DFT results

Zr3Ge3N8 (Imm2), neutral Li interstitial, 28-atom cell, from the pure elements; HSE06 (remark: doubtful: it includes the strain energy of another functional's geometry); defect formation energy -0.4 eV
Zr2Ta2WC5 (C2/m), neutral H interstitial, 30-atom cell, from the pure elements; r2SCAN+SOC (remark: doubtful: it includes the strain energy of another functional's geometry); defect formation energy 1.9 eV
GaIn₅Sb₆ (No. 3), neutral vacant indium site (site 1 of 3), 24-atom cell, μ_i = μ_i(pure element); PBEsol; defect formation energy 2.2 eV
Hf2GeAs3 (P-4m2), neutral Hf vacancy, 24-atom cell, from the pure elements; PET-OMat-S (machine-learned potential); defect formation energy 4.5 eV
Ag₂Cu₃NiSn₂ (No. 6), neutral vacant silver site (next to 2 Ag, 4 Cu, 2 Ni and 4 Sn), 32-atom cell, μ_i = μ_i(pure element); PBEsol; defect formation energy 0.4 eV
In3Ga2AlAs6 (Pm), neutral As-on-Ga antisite (site 1 of 2), 24-atom cell, from the pure elements; rMS-RPBEl (remark: doubtful: it includes the strain energy of another functional's geometry); defect formation energy 1.8 eV
V6AlSn (Pm-3), neutral Al vacancy, 32-atom cell, from the pure elements; PET-MAD-S 1.6 (machine-learned potential); defect formation energy 4.0 eV
Cs2CuAuI6 (I4/mmm), neutral Cs interstitial, 30-atom cell, from the pure elements; HSE06 (remark: doubtful: it includes the strain energy of another functional's geometry); defect formation energy -1.3 eV
Ac2MnO2Se2 (P-1), neutral Se interstitial, 28-atom cell, from the pure elements; HSE06; defect formation energy 1.6 eV
Al₄PtSi (No. 123), neutral vacant platinum site, 24-atom cell, μ_i = μ_i(pure element); r2SCAN+rVV10 (remark: doubtful: it includes the strain energy of another functional's geometry); defect formation energy 5.2 eV
Mo₅W₇ (No. 65), neutral vacant tungsten site (site 3 of 3), supercell of 24 atoms, under tungsten-rich conditions; PBEsol; defect formation energy 3.4 eV
wurtz-stannite CdGeLi₂S₄, neutral vacant cadmium site, 32-atom cell, μ_i = μ_i(pure element); HSE06; defect formation energy 4.9 eV